DFT results

When interstitial S in the W(110) subsurface (energetically most favourable site 2.15–4.3 Å into the slab, at 1.8 S atoms per square nanometre) is calculated with r²SCAN+rVV10 on rescaled rev-vdW-DF2 geometries (remark: the same calculation in rev-vdW-DF2 missed its lab check on pure metals; metastable, as a structure with a displaced host atom lies over 1 eV lower), the S absorption energy relative to H2S(g) − H2(g) (negative if exothermic) is 6.49 eV and the energy relative to adsorbed S is 9.76 eV. When interstitial F beneath the N-terminated (10-11) surface of ε-TaN (1.2 F atoms/nm², lowest-energy site within 2.15 Å below the surface) is calculated with BEEF-vdW on rescaled rev-vdW-DF2 geometries (remark: the same calculation in rev-vdW-DF2 missed its lab check on pure metals; metastable, as a structure with a displaced host atom lies lower), the fluorine incorporation energy for μ_F = E(HF) − ½ E(H2) (gas-phase references, negative if exothermic) is 1.87 eV and the energy relative to adsorbed F is 4.32 eV. When subsurface interstitial O under the Si-terminated hexagonal MoSi2(10-11) surface (1.4 O atoms/nm², most stable site up to 2.15 Å deep) is calculated with BEEF-vdW on rescaled rev-vdW-DF2 geometries (remark: the same calculation in rev-vdW-DF2 missed its lab check on pure metals; a host atom moved far off its site), the O absorption energy relative to H2O(g) − H2(g) (negative if exothermic) is 1.56 eV and the energy relative to adsorbed O is 2.57 eV.